First-principles data

Na3HF2(100) surface (space group C2/m), 10.0-Å-thick slab; GGA-PBEsol; ionization potential 4.47 eV